transition-state theory on optB88-vdW//r²SCAN+rVV10 predicts that the reaction Ru(PhEt)(Et-chd) → Ru(PhEt)* + Et-chd* (Ru(PhEt)(Et-chd) = (1-ethyl-1,4-cyclohexadiene)(ethylbenzene)ruthenium) at a full inhibitor layer of butanethiol (bound by BuSH → C4H9S* + ½ H2; 6.1 per nm²) on clean Cu(111) (1.48 nm² supercell, gas pressure 10 Pa) (remark: not checked against measurements; a structure isn't fully relaxed; a surface atom is drawn up, over an unknown barrier; from a constrained structure, not a true saddle; its electronic state is in doubt; the final products' energy is unknown; with estimated vibrations) has a log10(r_net / s⁻¹) per site at 150 °C, competing reactions neglected of -42.2, a log10(r_net / s⁻¹) per site at 250 °C, competing reactions neglected of -34.0 and a log10(r_net / s⁻¹) per site at 350 °C, competing reactions neglected of -28.4.

transition-state theory on rev-vdW-DF2//r²SCAN+rVV10 gives the reaction Ru(dmbd)(CO)2* + H2 → RuH(CO)2(dmbd·H)* on OH-terminated amorphous HfO₂ (6.7 groups/nm²) bearing Ru(dmbd)(CO)₂* formed from Ru(dmbd)(CO)₃ by CO elimination (1.19 nm² supercell, gas pressure 10 Pa) (remark: not checked against measurements; one patch of a glass that a learned potential made; the precursor's own reaction is doubtful) a log10(r_net / s⁻¹) per site at 150 °C, competing reactions neglected of -15.4, a log10(r_net / s⁻¹) per site at 250 °C, competing reactions neglected of -12.0, a log10(r_net / s⁻¹) per site at 350 °C, competing reactions neglected of -9.7 and a log10(r_net / s⁻¹) per site at 450 °C, competing reactions neglected of -8.5.

transition-state theory on optB88-vdW//r²SCAN+rVV10 predicts that the reaction Mo(NMe2)4 → C8H23MoN4* + H* (by C-H scission; Mo(NMe2)4 = tetrakis(dimethylamido)molybdenum) at a full inhibitor layer of butanethiol (bound by BuSH → C4H9S* + ½ H2; 6.1 per nm²), less one molecule per cell, on bare W(110) (1.48 nm² cell, gas at 10 Pa) (remark: not checked against measurements; from a constrained structure, not a true saddle; the final products' energy is unknown; the reference layer relaxed to a lower form; with estimated vibrations) has a log10(r_net / s⁻¹) per site at 150 °C, competing reactions neglected of -49.4, a log10(r_net / s⁻¹) per site at 250 °C, competing reactions neglected of -41.2 and a log10(r_net / s⁻¹) per site at 350 °C, competing reactions neglected of -35.5.

transition-state theory on HSE06-D3(BJ)//r²SCAN+rVV10 predicts that the reaction [C4H9O3P]H* + Ru(EtCp)2 → [C4H9O3P]Ru(EtCp)* + EtCpH (Ru(EtCp)2 = bis(ethylcyclopentadienyl)ruthenium) at a full inhibitor layer of butylphosphonic acid (bound by BuPO3H2 + OH* → PC4H10O3* + H2O; 3.4 per nm²) on native oxide of molybdenum, modeled as amorphous MoO₃ with 4.1 OH per nm² (1.46 nm² supercell, gas pressure 10 Pa) (remark: not checked against measurements; a structure isn't fully relaxed; its electronic state is in doubt; may be too low, as electrons probably enter the slab's coarsely sampled conduction band; one patch of a glass that a learned potential made; the product can fall back, so it assumes a further step that takes 1 s; with estimated vibrations) has a log10(r_net / s⁻¹) per site at 150 °C, competing reactions neglected of -25.2, a log10(r_net / s⁻¹) per site at 250 °C, competing reactions neglected of -21.1 and a log10(r_net / s⁻¹) per site at 350 °C, competing reactions neglected of -17.4.

transition-state theory on ωB97M-V//r²SCAN+rVV10 gives the reaction [C8H18O3P]* + Mo(CO)6 → [C8H18O3P]Mo(CO)5* + CO at a full inhibitor layer of octylphosphonic acid (bound by OctPO3H2 + OH* → PC8H18O3* + H2O; 4.1 per nm²) on amorphous SiO₂ with 4.1×10¹⁴ OH/cm² (1.45 nm² supercell, gas pressure 10 Pa) (remark: not checked against measurements; a higher saddle may lie on the way; one patch of a glass that a learned potential made; the slab has a lower form; with estimated vibrations) a log10(r_net / s⁻¹) per site at 150 °C, competing reactions neglected of -30.9, a log10(r_net / s⁻¹) per site at 250 °C, competing reactions neglected of -25.1 and a log10(r_net / s⁻¹) per site at 350 °C, competing reactions neglected of -21.1.

transition-state theory on rev-vdW-DF2//r²SCAN+rVV10 predicts that the reaction O-H* + Ru(tmm)(CO)3 → O-Ru(CO)3(tmm·H)* (Ru(tmm)(CO)3 = tricarbonyl(trimethylenemethane)ruthenium) at a full inhibitor layer of acetylacetone (enol) (bound by Hacac + OH* → C5H7O2* + H2O; 2.5 per nm²) on Ru(0001) surface covered by disordered RuO₂ with 3.8 OH/nm² (Ru native-oxide model) (1.57 nm² supercell, gas pressure 10 Pa) (remark: not checked against measurements; its electronic state is in doubt; one patch of a glass that a learned potential made; the product can fall back, so it assumes a further step that takes 1 s; with estimated vibrations) has a log10(r_net / s⁻¹) per site at 150 °C, competing reactions neglected of -21.5, a log10(r_net / s⁻¹) per site at 250 °C, competing reactions neglected of -20.1 and a log10(r_net / s⁻¹) per site at 350 °C, competing reactions neglected of -19.1.

transition-state theory on r²SCAN+rVV10 gives the reaction Si(OH)(OtBu)3 → Si(OH)(OtBu)2* + OtBu* (Si(OH)(OtBu)3 = tris(tert-butoxy)(hydroxy)silane) at a full inhibitor layer of butanethiol (bound by BuSH → C4H9S* + ½ H2; 5.9 per nm²) on clean Mo(110) (1.54 nm² supercell, gas pressure 10 Pa) (remark: not checked against measurements; a structure isn't fully relaxed; a surface atom is drawn up, over an unknown barrier; from a constrained structure, not a true saddle; the final products' energy is unknown; with estimated vibrations) a log10(r_net / s⁻¹) per site at 150 °C, competing reactions neglected of -121.4, a log10(r_net / s⁻¹) per site at 250 °C, competing reactions neglected of -98.9 and a log10(r_net / s⁻¹) per site at 350 °C, competing reactions neglected of -83.7.

transition-state theory on rev-vdW-DF2//r²SCAN+rVV10 gives the reaction CCTBA → C12H9Co2O6* + H* (by C-H scission; CCTBA = dicobalt hexacarbonyl tert-butylacetylene) at a full inhibitor layer of aniline (bound by aniline → C6H6N* + ½ H2; 1.9 per nm²) on clean Ru(0001) (1.57 nm² supercell, gas pressure 10 Pa) (remark: not checked against measurements; from a constrained structure, not a true saddle; other bonds change too; the inhibitors move aside, over an unknown barrier; the top may be a constrained point on the way into the layer; with estimated vibrations) a log10(r_net / s⁻¹) per site at 150 °C, competing reactions neglected of 2.5, a log10(r_net / s⁻¹) per site at 250 °C, competing reactions neglected of 1.0 and a log10(r_net / s⁻¹) per site at 350 °C, competing reactions neglected of 0.0.

transition-state theory on ωB97M-V//r²SCAN+rVV10 gives the reaction O-[C4H11Si]* + MoO2Cl2 → O-MoOCl2(O[C4H11Si])* at a full inhibitor layer of butylsilane (bound by SiH3(nBu) + H* → SiC4H11* + H2; 2.7 per nm²) on amorphous Al₂O₃ with 7.2×10¹⁴ OH/cm² (1.11 nm² supercell, gas pressure 10 Pa) (remark: not checked against measurements; from a constrained structure, not a true saddle; one patch of a glass that a learned potential made; the product can fall back, so it assumes a further step that takes 1 s; the slab has a lower form; with estimated vibrations) a log10(r_net / s⁻¹) per site at 250 °C, competing reactions neglected of -4.4, a log10(r_net / s⁻¹) per site at 400 °C, competing reactions neglected of -6.6 and a log10(r_net / s⁻¹) per site at 550 °C, competing reactions neglected of -8.0.

transition-state theory on rev-vdW-DF2//r²SCAN+rVV10 predicts that the reaction ZrCp(NMe2)3 → Zr(C5H5)(NMe2)2* + NMe2* (ZrCp(NMe2)3 = (cyclopentadienyl)tris(dimethylamido)zirconium) at a full inhibitor layer of aniline (bound by aniline → C6H6N* + ½ H2; 4.5 per nm²) on clean TiN(100) surface (1.78 nm² supercell, gas pressure 10 Pa) (remark: not checked against measurements; from a constrained structure, not a true saddle; its electronic state is in doubt; the final products' energy is unknown; the inhibitors move aside, over an unknown barrier; with estimated vibrations) has a log10(r_net / s⁻¹) per site at 150 °C, competing reactions neglected of -62.3, a log10(r_net / s⁻¹) per site at 250 °C, competing reactions neglected of -51.7 and a log10(r_net / s⁻¹) per site at 350 °C, competing reactions neglected of -44.5.

transition-state theory on optB88-vdW//r²SCAN+rVV10 gives the reaction O-[C3H9Si]* + MoO2Cl2 → O-MoOCl2(O[C3H9Si])* at a full inhibitor layer of (dimethylamino)trimethylsilane (bound by SiMe3(NMe2) + H* → SiC3H9* + C2H7N; 2.3 per nm²), less one molecule per cell, on hydroxylated rutile SnO₂(110), with 4.7 terminal OH and 4.7 bridging OH per nm² (1.29 nm² supercell, gas pressure 10 Pa) (remark: not checked against measurements; a structure isn't fully relaxed; from a constrained structure, not a true saddle; sensitive to the slab's thickness; the product can fall back, so it assumes a further step that takes 1 s; with estimated vibrations) a log10(r_net / s⁻¹) per site at 250 °C, competing reactions neglected of -9.4, a log10(r_net / s⁻¹) per site at 400 °C, competing reactions neglected of -8.2 and a log10(r_net / s⁻¹) per site at 550 °C, competing reactions neglected of -9.1.

transition-state theory on HSE06-D3(BJ)//r²SCAN+rVV10 predicts that the reaction Ru(tmm)(CO)3 → C7H5O3Ru* + H* (by C-H scission, and then H2O leaves to the gas; Ru(tmm)(CO)3 = tricarbonyl(trimethylenemethane)ruthenium) at a full inhibitor layer of (dimethylamino)trimethylsilane (bound by SiMe3(NMe2) + H* → SiC3H9* + C2H7N; 2.8 per nm²) on model of the native oxide film on cobalt, wurtzite CoO(0001) with bridging OH at a surface density of 5.7 nm⁻² (1.40 nm² supercell, gas pressure 10 Pa) (remark: not checked against measurements; an unconfirmed saddle; with estimated vibrations) has a log10(r_net / s⁻¹) per site at 150 °C, competing reactions neglected of -38.7, a log10(r_net / s⁻¹) per site at 250 °C, competing reactions neglected of -30.8 and a log10(r_net / s⁻¹) per site at 350 °C, competing reactions neglected of -25.3.